DFT results

Ti3RuAg4 in P4/mmm by r2SCAN meta-GGA -> V/N 16.3 Å³ per atom